trigonal KNaGe7 (space group P3m1, trigonal), (11-20) face, 6.3 Å thin film by PET-OMAD-S (machine-learned potential) => surface energy per unit area 0.43 J/m2
4H-Ag (space group P6_3/mmc, hexagonal), (0001) face, 7.2 Å thin film by SCC-DFTB (tight binding) => surface energy per unit area 1.08 J/m2 [measured: Ag (Fm-3m): mean surface energy 1.14 J/m² (crystal-vapor)]
cubic Na2S, (111) face, 3.8 Å thin film by r²SCAN => surface energy per unit area 0.30 J/m2
trigonal Ti2CrN3 (space group P-3m1, trigonal), (10-10) face, 7.7 Å thin film by MACE-MPA-0 (machine-learned potential) => surface energy per unit area 2.44 J/m2